formula  space group  method  result
TiNbSbO6  P-1  r²SCAN  formation enthalpy -2.64 eV atom⁻¹
Ca4AgO5  I4/m, no. 87  HSE  theoretical electronic band gap 0.00 eV
Rb2MgPu2Se6  C2/m, no. 12  r²SCAN+rVV10  Vzz at the Rb nucleus -5.02 ×10²¹ V/m²; η of the EFG at Rb 0.03; magnitude of e²qQ/h at the Rb site 16.2 MHz; highest ν_NQR(Rb) 8.10 MHz; Vzz at the Mg nucleus -0.143 ×10²¹ V/m²; η of the EFG at Mg 0.31
Pd12InSb3  P4/mmm, no. 123  r²SCAN  number of 4d electrons per palladium atom in filled states 9.4; band center ε_4d − EF of occupied Pd states -3.08 eV; number of 5s electrons per indium atom in filled states 1.2; band center ε_5s − EF of occupied In states -6.10 eV; number of 5p electrons per indium atom in filled states 1.9; band center ε_5p − EF of occupied In states -3.97 eV
Ca2Rh4Sn3  Cmce  r²SCAN  mean Ca Bader volume 13.5 Å³; mean Rh Bader volume 22.2 Å³; mean Sn Bader volume 20.4 Å³
NaIn2I3  Immm, no. 71  HSE  theoretical smallest direct band-gap energy Eg,dir 2.39 eV; theoretical electronic band gap Eg with SOC included 1.93 eV; theoretical lowest direct bandgap including spin-orbit interaction 2.30 eV
Pt12AgSn3  P4/mmm, no. 123  r²SCAN  theoretical electronic band gap 0.00 eV
LaBiIn2Se4  P2/m, no. 10  r²SCAN+rVV10  energy above the ground-state hull 158 meV atom⁻¹; cohesive energy Ec 3.82 eV atom⁻¹; mass density 6.20 g/cm^3; energy of formation including the spin-orbit interaction -0.931 eV atom⁻¹
NaPuO(PO4)  C2/c, no. 15  r²SCAN+U  shortest P–O bond length 1.54 Å; shortest Pu–O bond length 2.10 Å; shortest Na–O bond length 2.26 Å
PuH2Cl8  P-1  r²SCAN+rVV10  magnitude of ms(Pu) with SOC 2.48 μ_B; net spin magnetisation including spin-orbit coupling 1.91 μB per formula unit
TiNiCu  I4mm, no. 107  r²SCAN  interband contribution to ε2 at 3 eV 27; interband contribution to ε2 at 5 eV 8.9
TiAuZnAl  Pmmm  r²SCAN  optical absorption per unit volume of a small spherical particle in water between 400 and 700 nm 18 μm²/μm³; optical absorption per unit volume of a small spherical particle in water between 700 and 1350 nm 5.8 μm²/μm³